First-principles data

Task: estimate the r2SCAN + a Boltzmann size-effect model result for Zr2Al (I4/mcm) ((111) top surface, current in that plane and perpendicular to [10-1], single crystal with fully diffuse surfaces) (remark: not checked against measurements; its bulk resistivity comes from a calculation that missed its lab check).
Answer: 295 K resistivity of a square nanowire, 5 nm × 5 nm cross-section 78.8 μΩ cm, 295 K resistivity of a square nanowire, 10 nm × 10 nm cross-section 62.9 μΩ cm and 295 K resistivity of a square nanowire, 20 nm × 20 nm cross-section 55.5 μΩ cm

Q: What does r2SCAN+rVV10 give for monoclinic P21/c ZrO2 with 6.25% cation-site Dy doping and 1.56% of O sites vacant for charge compensation (stress-free, one quasi-random Zr30Dy2O63 cell) (remark: not checked against measurements)?
A: The minimum pseudocubic lattice parameter is 5.168 Å, the b_pc (a_pc ≤ b_pc ≤ c_pc) is 5.232 Å and the largest pseudocubic lattice parameter is 5.326 Å.

Task: estimate the r2SCAN result for an O atom (bonded to 1 In, 1 Ga and 1 Zn; 3.76 Å from the defect) at interstitial H (charge +1; as a hydroxyl; nearest metals Ga at 2.5 Å, Zn at 2.7 Å, In at 2.9 Å, Ga at 3.0 Å and In at 3.0 Å) in InGaZnO4 (amorphous, low density, 5.24 g/cm³) (remark: such values missed their lab check; a learned potential made the glass).
Answer: ¹⁷O quadrupolar coupling constant C_Q 4.68 MHz and EFG tensor asymmetry 0.70

Task: estimate the r2SCAN result for an O atom (bonded to 1 In, 1 Ga and 1 Zn; 4.00 Å from the defect) at interstitial H (charge +1; as a hydroxyl; nearest metals In at 2.6 Å, Zn at 2.6 Å, In at 2.6 Å, In at 2.6 Å and In at 2.7 Å) in non-crystalline In–Ga–Zn oxide with [In]:[Ga]:[Zn] = 5:1:3 (remark: such values missed their lab check; a learned potential made the glass).
Answer: ¹⁷O quadrupolar coupling constant C_Q 5.51 MHz and EFG tensor asymmetry 0.85

Task: estimate the r2SCAN result for Sb-substituted GaN in the zinc blende structure, with a Sb cation site fraction of 25% (stress-free, one quasi-random Ga36Sb12N48 cell) (remark: not checked against measurements).
Answer: relative energy with respect to the wurtzite phase 32.8 meV per formula unit

Q: What does r2SCAN+rVV10 give for MoOF4 adsorbed on a full inhibitor layer of butanethiol (bound by BuSH → C4H9* + S* + ½ H2; 2.7 per nm²), less one molecule per cell, on clean W(110) (1.48 nm² cell)?
A: The shortest adsorbate–surface O–W distance (O of the adsorbate, W of the surface) is 2.06 Å, the shortest adsorbate–surface F–W distance (F of the adsorbate, W of the surface) is 2.02 Å, the shortest adsorbate–surface Mo–W distance (Mo of the adsorbate, W of the surface) is 2.72 Å, the z(Mo, precursor) − z(top heavy atom, undisturbed layer) is -2.2 Å and the Bader net charge of the adsorbate is -2.23 e.

Q: What does HSE06 give for a C dangling bond (backed by three Si, a C adatom on the hollow site) near the interface of SiO2 on the polar faces of 4H-SiC (model 4) (0.4 Å into the amorphous SiO2 from interface 1, the Si face, (0001), of 4H-SiC against SiO2) (remark: one site in one model)?
A: The total spin magnetic moment (q = 0) is 1 μB, the length of the shortest bond formed by the C atom, with Si, charge state 0 is 1.964 Å, the intrinsic atomic orbital (IAO) partial charge of C in charge state 0 is -0.68 e and the largest Hirshfeld atomic magnetic moment, on C, in charge state 0 is 0.70 μB.

Q: What does ωB97M-V//PBE0-D3(BJ) give for the gas-phase reaction Ge(OiPr)4 + H2S → Ge(OiPr)3(SH) + iPrOH (remark: not checked against measurements)?
A: The reaction enthalpy at 298 K is 2.1 kJ/mol, the ΔG (298 K, 1 bar) is -12 kJ/mol, the ΔG (500 K, 1 bar) is -23 kJ/mol and the ΔG (700 K, 1 bar) is -35 kJ/mol.

Task: estimate the transition-state theory on ωB97M-V//r2SCAN+rVV10 result for the reaction O-H* + Si(nPr)(OMe)3 → O-Si(nPr)(OMe)2* + MeOH (Si(nPr)(OMe)3 = trimethoxy(propyl)silane) on amorphous WO3 with 4.1 OH/nm² (model of the native oxide on W) (1.46 nm² cell, gas at 10 Pa) (remark: not checked against measurements; an upper limit; one patch of a glass that a learned potential made).
Answer: Arrhenius desorption energy E_des of the gaseous product, T = 250 °C 0.71 eV and log10 of the first-order rate constant for desorption of the gaseous product in s⁻¹ at 250 °C 10.7

Q: What does HSE06 + one-dimensional multiphonon theory give for the Ge(N) defect in 2H-AlN (net spin 1 μB at charge +4 and 2 μB at charge +3) (remark: one charge is never the lowest (negative U); an unsure charge correction; the repulsion is overstated; depends on where the coupling is taken; such values missed their lab check badly, and real capture can be far faster)?
A: The hole-capture cross section of the +3 charge state at room temperature, direct multiphonon process is 2.3e-22 cm², the hole-capture cross section of the +3 charge state at 150 K, direct multiphonon process is 1.5e-24 cm², the hole-capture cross section of the +3 charge state at 450 K, direct multiphonon process is 2.5e-21 cm², the nonradiative hole capture coefficient at room temperature, direct multiphonon emission, for a centre initially in charge state +3 is 2.2e-15 cm³/s and the apparent activation energy E_σ for hole capture at charge +3, from the cross-section near 300 K is 0.16 eV.

Q: What does PBEsol on r2SCAN geometries give for vacancy-mediated migration of Mo in cobalt silicide CoSi2 (Fm-3m, No. 225) (on Co's site, paired with a vacancy of Co) (remark: the same calculation in r2SCAN missed its lab check; a structure wasn't relaxed in its final electronic state; an upper bound)?
A: The diffusion activation energy at constant vacancy concentration is 1.50 eV.

Task: estimate the ωB97M-V/SMD//B3LYP-D4 result for the aqueous reaction H2O + Zr(OH)3(OZrF(OH)2) → ZrF(OH)3 + Zr(OH)4 (undissociated molecules at 1 mol/L in pure water, no explicit solvent) (remark: checked against only a few measurements).
Answer: ΔG of reaction (25 °C) 5.2 kJ/mol and ΔE_rxn (electronic) 40.0 kJ/mol

Q: What does r2SCAN+rVV10 give for an O atom (bonded to S, and to Hf of the surface; one of 2 alike) of intact adsorbed MeSO3H on hydroxylated m-HfO2(-111) with terminal and bridging OH coverages of 2.3 and 2.3 nm⁻² (coverage 0.76 per nm²) (remark: at best metastable, as a reacted form is lower)?
A: The length of the O–S bond is 1.45 Å, the adsorbate–substrate bond distance d(O–Hf) is 2.39 Å and the vertical offset Δz from the highest non-H atom of the pre-adsorption surface is 0.5 Å.

Task: estimate the transition-state theory on ωB97M-V//r2SCAN+rVV10 result for the etch step (*Si)3SiH + HBr(g) → (*Si)3SiBr + H2(g) (HBr replacing H) on Si(111) whose top-layer Si atoms each carry one H (1.15 nm² cell) (remark: r2SCAN+rVV10 missed its lab check on barriers).
Answer: lg(r/s⁻¹) per free surface site at 25 °C, starting from the gas at a pressure of 1 Torr -18.8, lg(r/s⁻¹) per free surface site at 250 °C, starting from the gas at a pressure of 1 Torr -9.4, lg(r/s⁻¹) per free surface site at 600 °C, starting from the gas at a pressure of 1 Torr -4.3 and log10 of the unimolecular rate constant in s⁻¹ at 25 °C, adsorbed state to transition state -11.1

Q: What does r2SCAN ΔSCF on r2SCAN+rVV10 geometries give for a Cl atom (in Cl4Si2; bonded to Si, and to Ru of the surface; Cl-Si 2.21 Å, Cl-surface Ru 2.53 Å) of reacted Si2Cl6 (split into Cl4Si2 (on O and Ru) and 2 × Cl (on Ru)) on O-precovered Ru(0001) (0.25 ML, hcp sites, 2×2) (coverage 0.99 per nm²) (remark: its lab check passed, but had no case like this; other products may be lower)?
A: The Cl 2p3/2 core-electron binding energy (CEBE) from E_F on a scale anchored to one measured line is 198.85 eV.

Q: What does r2SCAN ΔSCF on r2SCAN+rVV10 geometries give for a surface Si atom (bonded to 4 Ni and Si, and to Cl of the adsorbate; 0.1 Å above the adsorbate-free surface's top heavy atom; one of 2 alike) beside reacted SOCl2 (split into OS (on Ni and Si) and 2 × Cl (on Si)) on bare (010) surface of NiSi (space group Pnma, b < a and b < c) (coverage 0.89 per nm²) (remark: its lab check passed, but had no case like this; the thin slab distorts; the surface is metastable, as it has a lower form; other products may be lower)?
A: The Si 2p3/2 core-electron binding energy (CEBE) from E_F on a scale anchored to one measured line is 99.79 eV, the Si 2p3/2 CLS relative to the substrate component is 0.22 eV, the initial-state contribution to the substrate-referenced silicon 2p3/2 binding-energy shift is 0.13 eV and the core-hole screening contribution to the Si 2p3/2 BE shift relative to the substrate signal is 0.09 eV.

Q: What does LAK give for Li2IrGa (F-43m) (r2SCAN structure)?
A: The mean Fermi velocity v_F is 9.49 ×10⁵ m/s.

Task: estimate the harmonic transition-state theory on rev-vdW-DF2 result for the reaction SiH3Cl* → SiH2Cl* + H* on Si-terminated tetragonal MoSi2(112) precovered with 14.5 F per nm² (1.24 nm² cell) (remark: this method missed its lab check on clean surfaces' barriers; the layer has a lower arrangement that the search missed; the surface itself rearranges; the layer rearranges into a higher form than its reference, and a lower one may exist; may include a further rebuilding of the surface).
Answer: log10 of the reactive sticking coefficient at 300 °C, neglecting site blocking by the layer -12.5

Q: What does HSE06 give for the Cr(Zn) defect in wurtzite ZnO (P63mc, No. 186) (charge +2, spin 1, about C3v symmetry, nucleus: Zn with 4 O at 1.94 to 2.11 Å, 3.27 Å from the atom with the most spin, mean of 9 alike)?
A: The zinc-67 nuclear quadrupole coupling constant (NQCC) is 23.9 MHz, the asymmetry parameter of the electric-field-gradient (EFG) tensor is 0.12, the Voronoi atomic spin population ρ is 0.003 electrons, the local s-channel spin population (PAW-sphere projection) is 0.001 electrons and the integrated p spin density inside the atomic PAW sphere is 0.002 electrons.

Task: estimate the RPBE//rev-vdW-DF2 result for the reaction chain-C6* → CCCCC* + C* on Si-terminated MnP-type RhSi(011) (axes b < a < c) (chain-C6: a chain of bare carbon atoms) (remark: not checked against measurements).
Answer: reaction energy relative to isolated adsorbed species, without coadsorbate interactions 1.21 eV

Task: estimate the DD-PBE0 on HSE06 geometries result for the H(i)–Ge(Al) center in sapphire (Al2O3) (charge -1, spin 1/2, about C3 symmetry, nucleus: O with 4 Al at 1.84 to 1.99 Å, 5.09 Å from the atom with the most spin, mean of 3 alike).
Answer: Fermi contact hyperfine coupling a_iso of ¹⁷O -3.12 MHz, ¹⁷O anisotropic HFCC A_aniso (A∥ = A_iso + 2A_aniso) -0.53 MHz, ¹⁷O quadrupole coupling constant 2.78 MHz and Voronoi atomic spin population ρ 0.003 electrons

Task: estimate the RPBE on rescaled r2SCAN geometries result for the He(i) defect in Ir (Fm-3m, No. 225) (another low site, He next to 3 Ir, 1.62 Å from the nearest ideal Ir site) (remark: not checked against measurements).
Answer: ZPE-uncorrected site energy measured from the r2SCAN-preferred helium site (4-fold coordinated by iridium) 0.03 eV

Q: What does RPBE//r2SCAN+rVV10 give for the reaction Mn* + pyridine(g) → Mn(py)* (py = pyridine) at a top Mn atom (originally bonded to 5 Cl) on MnCl2(10-14) slab (1.58 nm² cell) (remark: not checked against measurements)?
A: The ΔE of ligand uptake is -0.55 eV.

Task: estimate the r2SCAN+rVV10 result for atomic O adsorbed on amorphous SiO2 with 4.1 F per nm² (coverage 0.69 per nm²) (remark: distant slab atoms move, so it may depend on the cell's size; one small patch, and a learned potential made the glass; the surface is metastable, as it has a lower form; a bond of the surface opens).
Answer: shortest O-Si bond length between adsorbate and surface 1.66 Å and shortest bond from adsorbate O to surface O 1.46 Å